Simulation summary

compound; case; theory; remark; EB(W 4f7/2) (EF = 0, calibrated to one experimental line) [eV]; EB(W 4f7/2) − EB(substrate W 4f7/2) [eV]
uncovered (110) face of tungsten; "surface W atom (bonded to 10 W, and to Cl of the adsorbate; level with the adsorbate-free surface's top heavy atom; one of 2 alike) beside reacted SiCl2 (split into ClSi (on W) and Cl (on W)), surface concentration Γ = 0.88 nm⁻²"; RPBE ΔSCF on r2SCAN+rVV10 geometries; "its lab check passed, but had no case like this; other products may be lower"; 31.23; -0.17